Formula, Symmetry, Case, Functional, Remark, Result
ordered Zr3In0.5Al0.5, "Pm-3, cubic", "neutral aluminum vacancy defect, 32-atom host supercell", r²SCAN, -, average outward displacement of the defect's nearest neighbors 0.028 Å; largest displacement of a host atom 0.032 Å
CuPbAsO4, P-1, "(001) surface, 15.0 Å film", HISS+SOC, -, computed smallest valence-to-conduction band gap at the same k-point 3.087 eV
A15 Nb3Ir, -, "tin at the iridium position, site fraction 1/8", HISS, -, DOS within ~0.4 eV of EF 0.527 states/eV per atom
BaRu2O6, "Pbam, orthorhombic", "(010) face, 10.1 Å thin film", mBEEF, doubtful: it includes the strain energy of another functional's geometry, specific surface energy 1.00 J/m^2
TiGaAl, "I4_1/amd, tetragonal", "(001) face, 18.0 Å thin film", SG4, -, work function φ 4.16 eV
PtAu2, "P-3m1, trigonal", "neutral platinum vacancy defect, 27-atom host supercell", GGA-PBEsol, -, average outward displacement of the defect's nearest neighbors -0.038 Å; largest displacement of a host atom 0.094 Å
ordered Ga0.2Al0.8N, "I-4, tetragonal", "(100) face, 10.4 Å thin film", rSCAN, doubtful: it includes the strain energy of another functional's geometry, specific surface energy 4.37 J/m^2
YSc3C2S2, "P3m1, trigonal", "arsenic at the sulfur position (next to 3 Sc and 3 Y), with 25% arsenic", HSE, -, computed energy gap between occupied and unoccupied states 0.000 eV
Ge11Si5, Cm, "P substituting for Ge (site 8 of 11), 1 in 33", GGA-PBEsol, -, computed energy gap between occupied and unoccupied states 0.000 eV
Ca2Pt4GaSi3, "P-4m2, tetragonal", "neutral platinum antisite on the silicon site (5-fold site), 40 atoms per supercell, pure elements as reference", N12, doubtful: it includes the strain energy of another functional's geometry, E_form 1.47 eV
BaTbAgTe3, Cmcm, -, GGA-PBEsol, not the ground state, unit cell dimension a 4.466 Å; b-axis length 14.79 Å; c lattice constant 11.30 Å
YbPdTl, P31m, -, SOGGA, -, DOS within ~0.4 eV of EF 0.425 states/eV per atom
TiTaC2, "R-3m, rhombohedral", "molybdenum at the titanium position (site 2 of 3), with 25% molybdenum", HSE12s, -, DOS within ~0.4 eV of EF 0.243 states/eV per atom
Fe5Ga, "C2/m, monoclinic", "(100) face, 10.4 Å thin film", MACE-MPA-0 (machine-learned potential), -, specific surface energy 2.47 J/m^2
InGeTe3, "P-31m, trigonal", "nanosheet, 2L", r2SCAN+D3(BJ), doubtful, directional harmonic mean hole mass ⟨1/mh*⟩⁻¹ 0.259 m_e
LaNi4Si, Cmmm, "neutral La vacancy, 36-atom cell, from the pure elements", r2SCAN+SOC, -, E_form 4.08 eV